Calculated properties

1. otherwise clean GaAs(111)A-2×2, reaction H* → H(g) (desorption of a radical) at a surface Ga atom, with a bare neighbouring As atom, 1.66 nm² surface cell: r²SCAN+rVV10 length of the Ga-H bond before it breaks 1.56 Å